Computed values

When an O atom (bonded to 1 In, 2 Ga and 1 Zn; to 3 In and 1 Ga without the defect; 1.86 Å from the defect) at an O vacancy holding one H (charge -1; as H on metal; the missing O was bonded to 3 In and 1 Ga; nearest metals Ga at 1.5 Å, Zn at 1.9 Å, Ga at 2.2 Å, Zn at 3.2 Å and Ga at 3.3 Å) in amorphous-phase InGaZnO4 is calculated with r²SCAN (remark: not checked against measurements; a learned potential made the glass; metals trap two of the electrons, and in HSE06 such forms are almost never as stable as charge +1; without the cell's charged background, about 0.2 eV higher per unit of positive charge; with the core hole its sign may differ), the initial-state O 1s core-level shift (CLS) from the mean O binding energy in the defect-free film is 0.48 eV and the ΔE_B(O 1s, initial state) with respect to the same site in the defect-free cell is 0.29 eV.